DFT results

* SrTi<sub>2</sub>GeO<sub>6</sub> (space group P4/mmm): DFT (PBEsol) lattice constant a 3.867 Å, lattice constant c 7.723 Å, density 5.061 g/cm³, mean distance to the nearest neighbour 2.086 Å, shortest distance from Ti to its first shell of neighbours 1.904 Å, longest distance from Ti to its first shell of neighbours 1.957 Å
* WSSe (space group Pm), -1.2% biaxial strain in the (001) plane: PBE+D3(BJ) lattice constant a 5.498 Å, lattice constant b 3.177 Å, lattice constant c 12.57 Å, density 8.922 g/cm³, mean distance to the nearest neighbour 2.442 Å, shortest distance from S to its first shell of neighbours 2.395 Å
* Ti<sub>4</sub>Fe<sub>2</sub>O (space group C2/m), +0.5% biaxial strain in the (001) plane: DFT (PBE) (remark: doubtful) lattice constant a 4.474 Å, lattice constant b 9.442 Å, lattice constant c 4.433 Å, density 5.670 g/cm³, mean distance to the nearest neighbour 2.011 Å, shortest distance from Fe to its first shell of neighbours 1.926 Å
* SnGa2O4 (space group Ama2): DFT (PBEsol) lattice constant a 8.441 Å, lattice constant b 9.487 Å, lattice constant c 5.172 Å, density 5.166 g/cm³, mean distance to the nearest neighbour 1.884 Å, shortest distance from Sn to its first shell of neighbours 2.128 Å